Calculated properties

| formula | symmetry | system | functional | result | lab value |
|---|---|---|---|---|---|
| GeTiO$_4$ | Cc | +1% equibiaxial strain in (100) | PBEsol | V/N 21.4 Å³/atom | - |
| SrO$_2$ (strontium peroxide) | Immm | uniaxial strain ∥ [100]: +1% | HSE06 | lattice parameter a 4.251 Å; b-axis lattice constant 4.426 Å; cell parameter along the c axis 4.899 Å; ρ$_{calc}$ 4.311 g/cc; average nearest-neighbour interatomic distance 1.841 Å; shortest O nearest-neighbour distance 1.481 Å | unstrained SrO2 (tetragonal, I4/mmm): density 4.71 g/cm³ (X-ray density) |